Simulation summary

According to r2SCAN, Fe₂Co₇Al₂B₈(001) [I4̄m2, no. 119] has a surface energy per unit area of 2.1 J m-2.
According to r2SCAN+U, Lu₂BiGa₃Mo₂O₁₂(101) [I4₁/acd, no. 142] has a surface energy per unit area of 1.5 J m-2.
According to r2SCAN+rVV10, the (110) surface of AgSn2SbTe2Se2 [Cmmm] has a surface energy per unit area of 0.4 J m-2.
At the PBEsol level, Ge₄MoO₁₁(100) [P1̄, no. 2] shows a surface energy per unit area of 0.4 J m-2.